PBEsol on HSE06 geometries gives a Si vacancy (charge -1; spin moment 1 μB; 7.7 Å into the Si0.5Ge0.5 from the interface; nearest its centre are Ge at 2.0 Å, Si at 2.0 Å and Ge at 2.1 Å) in a stack of heteroepitaxial Si₀.₅Ge₀.₅ on Si(001) constrained to the substrate's in-plane lattice constant (remark: atoms' shifts narrowly missed their lab check; one small model of the interface) a defect-induced initial-state Ge 2p core-level shift for one atom 2.0 Å from the defect center of -0.08 eV, a defect-induced initial-state Si 2p core-level shift for one atom 2.0 Å from the defect center of 0.28 eV, a defect-induced initial-state Ge 2p core-level shift for one atom 2.1 Å from the defect center of -0.53 eV, a defect-induced initial-state Si 2p core-level shift for one atom 2.1 Å from the defect center of -0.24 eV, a defect-induced initial-state Si 2p core-level shift for one atom 3.5 Å from the defect center of 0.13 eV and a defect-induced initial-state Ge 2p core-level shift for one atom 3.5 Å from the defect center of -0.07 eV.
PBEsol on HSE06 geometries predicts that interstitial H (charge -1; 5.0 Å into the Ge from the interface; nearest its centre are H at 0.0 Å, Ge at 1.6 Å and Ge at 2.5 Å) in a stack of GeO2 on Ge(001) (remark: atoms' shifts narrowly missed their lab check; one small model of the interface) has a mean defect-induced chemical shift of the germanium 2p binding energy (initial state, 5 atoms at 4.6 Å from the defect centre) of -0.16 eV and a defect-induced initial-state Ge 2p core-level shift for one atom 4.7 Å from the defect center of -0.17 eV.